Simulation summary

DFT (r2SCAN) gives ZrTi3Co4Ge4 (Cm) an average distance between Ti and its 14 nearest neighbours of 2.829 Å and an average distance between Zr and its 14 nearest neighbours of 2.881 Å.